DFT results

## InAlN2 in No. 31, neutral indium-site vacancy (site 2 of 2), 32-atom cell
r2SCAN+D4 results
net spin magnetic moment per cell: 3 Bohr magnetons
largest atomic spin magnetic moment: 0.572 Bohr magnetons